Simulation summary

We ran rev-vdW-DF2 + harmonic transition-state theory on upward diffusion of subsurface sulfur at the Al/Sc-terminated (111) facet of Al3Sc (1.1 S atoms/nm², from its most stable site 2.15 to 4.3 Å deep to that up to 2.15 Å deep) (remark: not checked against measurements; metastable, as a structure with a displaced host atom lies over 1 eV lower; the saddle leads to a state with a displaced host atom) and found that its log10 k (k in s⁻¹) at 200 °C is 10.2, its log10 k (k in s⁻¹) at 300 °C is 10.6 and its log10 k (k in s⁻¹) at 400 °C is 10.9.
When an In atom (bonded to 6 O; 3.60 Å from the defect) at an O vacancy (charge +2; the missing O was bonded to 3 In; nearest metals In at 2.0 Å, In at 2.3 Å, In at 2.7 Å, In at 3.2 Å and In at 3.3 Å) in amorphous ternary oxide containing indium and zinc in a mole ratio of 5 to 1 is calculated with r2SCAN (remark: such values missed their lab check, which had only other elements; a learned potential made the glass), the ¹¹⁵In C_Q is 205 MHz and the asymmetry parameter η of the electric field gradient tensor is 0.69.
When a lone Cu adatom at a square-microfaceted A step on Ni(111) is calculated with transition-state theory on RPBE (remark: the same calculation in r2SCAN+rVV10 missed its lab check on barriers), the hopping rate per path along the step edge, at its foot, at 25 °C is 2.8e+07 s⁻¹, the hopping rate per path along the step edge, at its foot, at 100 °C is 3e+08 s⁻¹, the hopping rate per path along the step edge, at its foot, at 250 °C is 4.4e+09 s⁻¹ and the hopping rate per path along the step edge, at its foot, at 400 °C is 2e+10 s⁻¹.
We ran r2SCAN+rVV10//rev-vdW-DF2 on AlH2(N(CH3)3)* → AlH(N(CH3)3)* + H* on Al-terminated RuAl(100) (remark: the same calculation in rev-vdW-DF2 missed its lab check) and found that its activation energy (Ea) relative to the adsorbed reactant state is 1.24 eV.
When the SnI⁻ + O dissociation channel of electron attachment to an isolated SnOI molecule is calculated with r2SCAN-D4//ωB97X-D3(BJ) (remark: not checked against measurements), the minimum energy thermochemically required for the reaction at 0 K is 1.97 eV.
We ran r2SCAN on Cl_O in amorphous In-Ga-Zn-O (In:Ga:Zn = 1:3:6) (at an O site originally bonded to Ga at 1.82 Å, Ga at 1.83 Å, Zn at 1.98 Å, Fermi level at the conduction band minimum, against ½Cl2 and ½O2) (remark: a learned potential made the glass; not checked against measurements; one site in one model; the ion has left its site, so it's more like an interstitial near a neutral vacancy) and found that its defect formation energy E^f[X^q] for q = -1 is 2.92 eV.
When a Hf monovacancy (VHf) in polar orthorhombic HfO2 (Pca21) (charge -3, spin 1/2, about C1 symmetry, nucleus: Hf with 7 O at 2.00 to 2.31 Å, 4.15 Å from the atom with the most spin) is calculated with DD-PBE0 on HSE06 geometries (remark: this charge is never the stable one; the electron may be partly the host's own), the site spin magnetisation (Voronoi-cell integration) is 0.007 electrons.
We ran ωB97M-V/SMD//B3LYP-D4 on Si–N bond cleavage in Si(OH)3-N(SiH3)2 (a silicon nitride cluster model) by HF2⁻ with NH4⁺ in aqueous solution (3 further explicit waters, etchant at 1 mol/L, its parts already together, associative path) (remark: this method missed its lab check) and found that its ΔEel(separated reactants → product complex) is -81.7 kJ mol⁻¹.
We ran ωB97M-V//ωB97X-D3(BJ) on gaseous W(CO)3(NH3) (name: amminetricarbonyltungsten) and found that its contribution of tungsten 5d atomic orbitals to the molecular orbital that loses an electron on vertical ionization is 65 %, its contribution of oxygen 2p atomic orbitals to the molecular orbital that loses an electron on vertical ionization is 21 %, its contribution of carbon 2p atomic orbitals to the molecular orbital that loses an electron on vertical ionization is 11 % and its r_rms of the orbital vacated on vertical ionisation is 1.8 Å.
We ran r2SCAN on Si on C's site next to interstitial O in 4H-SiC (P63mc) (4H polytype, charge +2, C1 symmetry, local vibrational mode: the 2nd highest of 5, mostly of atoms other than the defect's O and Si, in a phonon gap) (remark: its lab check passed, but had no case like this) and found that its ω_harm is 708 cm^-1, its harmonic wavenumber after ¹⁶O → ¹⁸O isotopic substitution of the defect's oxygen is 706 cm^-1 and its harmonic frequency with the defect's ²⁸Si replaced by ³⁰Si is 707 cm^-1.
We ran r2SCAN+rVV10 on m-phase HfO2 (P21/c) with a titanium content of 6.25% of all cations (clamped to the polar phase's (001) plane at 0% biaxial strain, in its own lowest orientation, one quasi-random Hf30Ti2O64 cell) and found that its mean Born effective charge on Ti atoms is 5.07 e, its mean Born effective charge on Hf atoms is 5.16 e and its mean Born effective charge on O atoms is -2.58 e.
When a surface O atom (bonded to 2 Si; 2.2 Å below the surface's top heavy atom; one of 14 alike) of bare α-quartz SiO2(0001), closed by siloxane bridges is calculated with r2SCAN ΔSCF on r2SCAN+rVV10 geometries (remark: its lab check passed, but had no case like this), the O 1s core-electron binding energy (CEBE) relative to vacuum after calibration to a single measured line is 538.23 eV.
When CH3CH2CH2CH2_ads → CH3CH2CH2CH_ads + H_ads on aluminum-terminated theta-phase CuAl2(001) is calculated with r2SCAN+rVV10//rev-vdW-DF2 (remark: not checked against measurements), the ΔE of reaction with adsorbates at infinite separation is -0.08 eV.
We ran RPBE//rev-vdW-DF2 on SiHI adsorbed on Ni/Si-terminated NiSi(010) (axes b < a < c) (remark: the same calculation in rev-vdW-DF2 missed its lab check) and found that its ΔE_form with SiH4, HI and H2 gases as the energy reference is -1.33 eV.
When the reaction CH2CH* → CH2* + CH* on Al-terminated γ-TiAl(110) is calculated with rev-vdW-DF2 (remark: not checked against measurements), the ΔE of reaction with adsorbates at infinite separation is -0.70 eV.
When a surface O atom (bonded to H and 2 Al; donating an H bond to O; 2.5 Å below the adsorbate-free surface's top heavy atom) beside intact adsorbed TiI4 on Al2O3 (amorphous, 7.2 surface OH per nm²) (coverage 0.90 per nm²) is calculated with r2SCAN+rVV10 (remark: one small patch, and a learned potential made the glass; the surface is metastable, as it has a lower form; partly dissociated, with a bond stretched by over 18%; a bond of the surface opens), the r(O-H) is 1.01 Å, the min. O-Al bond distance is 1.78 Å, the distance from O to its farthest bonded Al neighbor is 1.79 Å and the H···O distance of the donated hydrogen bond is 1.65 Å.
When the reaction NH3(g) → NH2* + H* (dissociative adsorption) at the two atoms of one dimer (bare Ge and bare Ge) on clean Ge(001)-2×1 (2.56 nm² cell) is calculated with rev-vdW-DF2//r2SCAN+rVV10 (remark: r2SCAN+rVV10 missed its lab check on barriers), the barrier height referenced to the adsorbed state is 1.34 eV, the transition-state energy relative to the separated reactants is 0.36 eV and the activation energy of the reverse reaction is 1.00 eV.
We ran RPBE on r2SCAN geometries on one impact of a neutral 25 eV Ar atom on silicon (100) (clean p(2×2) buckled-dimer starting surface, added chlorine coverage 10.2 nm⁻²) (incident along the normal, on a line that passes 1.55 Å from Cl 0.7 Å below the top and 1.81 Å from Cl 1.9 Å below the top, slab at 0 K, at the moment of the greatest force on the projectile) (remark: not checked against measurements; one trajectory, not a mean) and found that its system potential energy measured from that of the unperturbed target and the free projectile is 7.57 eV.
We ran r2SCAN + dilute-defect thermodynamics with r2SCAN vibrations on Cu on Al's site in Cu3Al (Pmmn) (with the a axis shorter than b) (remark: not checked against measurements) and found that its log10 of the equilibrium defect concentration per lattice site at 400 °C in the stoichiometric crystal is -3.0, its log10 of the equilibrium defect site fraction (per lattice site) at 400 °C, 0.2 at.% Al excess is -3.4 and its log10 of the equilibrium defect site fraction (per lattice site) at 400 °C, 0.2 at.% Cu excess is -2.6.
We ran ωB97M-V//ωB97X-D3(BJ) on the gas-phase dissociative electron attachment e⁻ + Mo(O)HCl → Mo(O)H + Cl⁻ (remark: not checked against measurements) and found that its minimum energy thermochemically required for the reaction at 0 K is 1.09 eV.
We ran r2SCAN on an In atom (neighbours O at 2.12, 2.13, 2.16, 2.18 and 2.23 Å; nearest metal Zn at 2.90 Å; 4.95 Å from the defect) at an O vacancy (charge +1; the missing O was bonded to 1 In, 1 Ga and 1 Zn; nearest metals Ga at 1.9 Å, In at 2.1 Å, Zn at 2.2 Å, Ga at 3.6 Å and Ga at 3.7 Å) in InGaZnO4 (amorphous, quench rate = 3 K/ps) (remark: a learned potential made the glass; this form is never the stable one in HSE06) and found that its Ns↑ − Ns↓ in the atom's PAW sphere is 0.004 electrons, its p component of the local spin magnetization in the PAW sphere is 0.002 electrons and its d-orbital spin population in the atom's PAW sphere is 0.000 electrons.
We ran LC-ωPBE-D3(BJ)/SMD//B3LYP-D4 on Si–N bond cleavage in Si(NH2)3-NH2 (a silicon nitride cluster model) by OH⁻ with N(CH3)4⁺ in aqueous solution (3 further explicit waters, etchant at 1 mol/L, its parts already together, associative path) (remark: this method missed its lab check; the change with temperature is unreliable; ωB97M-V's Si-N barriers are far below those from measured etch rates) and found that its log10 of the Eyring rate constant per bond (s⁻¹) at 80 °C and 1 M preassociated etchant is 0.8.
We ran HSE06 on r2SCAN geometries on an O atom (bonded to 2 In and 1 Zn; 3.78 Å from the defect) at an O vacancy (charge 0; the missing O was bonded to 3 In; nearest metals In at 1.6 Å, In at 2.0 Å, In at 2.3 Å, In at 3.6 Å and In at 3.6 Å) in amorphous ternary oxide containing indium and zinc in a mole ratio of 2 to 1 (remark: such values missed their lab check; a learned potential made the glass; it may ionize in a larger cell) and found that its ¹⁷O NMR quadrupolar coupling parameter C_Q is 5.33 MHz.
We ran r2SCAN-D4/SMD//B3LYP-D4 with 12 explicit outer waters on the aqueous half-reaction [Co(H2O2)(O2)(H2O)4]⁺ + e⁻ ⇌ [Co(HO2)2(H2O)3] + H2O (ligand, in any protonation state: peroxide) (remark: the method's mean absolute error on like measurements is 0.30 V; a ligand is largely a radical, so the oxidation state is only formal) and found that its standard reduction potential vs. SHE is 0.61 V.
When an O atom (bonded to 4 In; 2.79 Å from the defect) at interstitial H (charge -1; as H on metal; nearest metals In at 1.7 Å, Zn at 2.3 Å, Ga at 3.0 Å, In at 3.4 Å and In at 3.4 Å) in amorphous In-Ga-Zn oxide (In:Ga:Zn = 2:1:1) is calculated with r2SCAN (remark: such values missed their lab check; a learned potential made the glass; usually not the lowest form at this charge), the ¹⁷O NMR quadrupolar coupling parameter C_Q is -1.98 MHz and the asymmetry parameter η of the electric field gradient tensor is 0.59.
When the reaction Si-O + HF → Si-F + H-O of one molecule with one Si-O bond in Al2SiO5 glass (lowest found in a search over such bonds) is calculated with r2SCAN on r2SCAN+rVV10 geometries (remark: the same calculation in r2SCAN+rVV10 missed its lab check on reaction energies; a learned potential made the glass; the search is unsure in glasses with a metal), the energy change on reaction, starting from the free gas and the gas-free glass (negative when favoured) is -1.03 eV.
We ran r2SCAN-D4//ωB97X-D3(BJ) on the gas-phase dissociative electron attachment e⁻ + GaCl2(NEt2) → GaCl(NEt2)⁻ + Cl (remark: not checked against measurements) and found that its minimum energy thermochemically required for the reaction at 0 K is 2.03 eV.
We ran PBEsol on La-substituted wurtzite Al0.75Sc0.25N (8.33% cation-site substitution) ((0001) film at -2% biaxial strain, one quasi-random Al32Sc12La4N48 cell) (remark: not checked against measurements) and found that its unit-cell edge length a is 3.231 Å and its lattice constant c is 5.183 Å.
When adsorbed cyclo-CH(O)CHCHCHCH on the (0001) surface of ruthenium is calculated with rev-vdW-DF2 (remark: this method missed its lab check), the ΔE_form with H2O, CH4 and H2 gases as the energy reference is 4.41 eV.
When anion dissociation (GaO2⁻ → GaO + O⁻, gas phase) is calculated with ωB97M-V//ωB97X-D3(BJ) (remark: not checked against measurements), the D(0 K) is 5.47 eV.
When F_i in a-In-Ga-Zn-O (In:Ga:Zn = 3:1:1) (charge -1, as a fluoride ion, with F bonded to In at 2.17 Å, Ga at 2.18 Å, In at 2.21 Å) is calculated with r2SCAN (remark: a learned potential made the glass), the highest harmonic vibrational frequency of the defect atoms (host fixed) is 456 cm^-1 and the net Bader charge of that fluorine atom is -0.81 e.
We ran r2SCAN+rVV10 on a C atom (in C2H6N; bonded to 3 H and N; one of 2 alike) of the adsorbed product of the step SiMe3* → SiMe2* + Me* (earlier: SiMe3(NMe2) dissociates at its bond to NMe2) on clean Ir(111) (coverage 0.98 per nm²) (remark: the product may have lower forms) and found that its min. C-H bond distance is 1.09 Å, its distance from C to its farthest bonded H neighbor is 1.10 Å, its r(C-N) is 1.47 Å and its z coordinate relative to the highest non-hydrogen atom of the slab without adsorbate is 2.7 Å.